Simulation summary

crystal, system, functional, remark, "E_t − E_v (+5/+3), In0.5Ga0.5As [eV]", "E_t − E_v (+4/+3), In0.5Ga0.5As [eV]", "E_t − E_v (+3/+1), In0.5Ga0.5As [eV]", "E_t − E_v (+2/+1), In0.5Ga0.5As [eV]"
As vacancy decorated with 2 H near the interface of Al2O3 on an As-terminated In0.5Ga0.5As(001) substrate, "1.1 Å below the upper Al2O3/As-terminated In0.5Ga0.5As(001) interface (interface 1), in the In0.5Ga0.5As", DFT-HSE06, one site in one model; one charge is only metastable; the passivant doesn't stay bonded at the defect; its depth differs with its charge; this method missed its lab check, -0.42, -1.04, -0.42, -1.24